DFT results

orthorhombic Al₆Co₂Ni₃Rh [Amm2], neutral Co-on-Al antisite (Co_Al) (next to 6 Al, 4 Co, 2 Ni and 2 Rh), 24-atom cell, μ_i = μ_i(pure element) by r2SCAN (remark: doubtful: the cells may be in different spin or electronic states, so their differences needn't come from the stated change) -> defect formation enthalpy ΔH_f 1.33 eV
LuSBr [Pmmn], Se substituting for S, 1 in 8 by rev-vdW-DF2 (remark: doubtful: it includes the strain energy of another functional's geometry) -> substitutional energy 0.79 eV
tetragonal KLaO₆Ti₂ [P4/mmm], neutral vacant Ti site (Vac_Ti), 40-atom cell, μ_i = μ_i(pure element) by PBEsol -> defect formation enthalpy ΔH_f 14.79 eV
InGaSe2Te2 [P1] by PBEsol -> CBM effective mass 0.15 m_0
tetragonal ordered Nb₂W₂.₅Mo₀.₅ [P4/mmm], (101)-oriented surface, slab thickness = 12.5 Å by r2SCAN+SOC -> DOS near E_F (about ±0.2 eV) 0.738 states/eV per atom
trigonal HfSe₈Sn₂Zr [P3m1], Sb substituting for Se (Sb_Se) (site 7 of 8), 1 of 32 replaced by r2SCAN+D3(BJ) (remark: doubtful: the moment doesn't fit the electron count, so bands are partly filled on this k-mesh) -> total magnetic moment per cell 0.750 μ_B, highest spin moment of any atom 0.237 μ_B
Fe2Ir9Ni [P4/mmm], neutral Ni-on-Fe antisite, 48-atom cell, from the pure elements by r2SCAN+rVV10 (remark: doubtful: the cells may be in different spin or electronic states, so their differences needn't come from the stated change) -> defect formation enthalpy ΔH_f -4.29 eV
tetragonal AtCs₄O₅ [I4], N substituting for O (N_O) (site 2 of 2), 1 of 15 replaced by r2SCAN+D3(BJ)-ATM (remark: doubtful: the cell isn't fully relaxed) -> substitutional energy 4.44 eV
Hf2TiInC [P2/m], Sc substituting for Hf, 1 in 12 by mBEEF -> DOS near E_F (about ±0.4 eV) 0.633 states/eV per atom
Fe4Ni [R-3m], (10-11) surface, 4.2 Å film by r2SCAN -> computed VBM–CBM gap 0.00 eV
rhombohedral Br₃InSn [R3̄] by HSE06 (remark: doubtful) -> CBM effective mass 0.67 m_0
hexagonal MgNi₃ [P6₃/mmc], (0001)-oriented surface, slab thickness = 6.2 Å by HSE06 (remark: doubtful) -> workfunction 3.92 eV